{"compound": "LaLu2TaO7", "space_group": "Cmcm", "system": "(001) in-plane biaxial strain of +0.75%", "method": "r2SCAN0", "computed smallest valence-to-conduction band gap at the same k-point [eV]": 6.396, "median energy of optical transitions [eV]": 11.72}